First-principles data

| Compound | Symmetry | Method | Formation energy [eV per atom] |
|---|---|---|---|
| NaHg$_2$GaO$_4$ | I$\bar{4}$2m, no. 121 | hybrid DFT (HSE06) | -1.0 |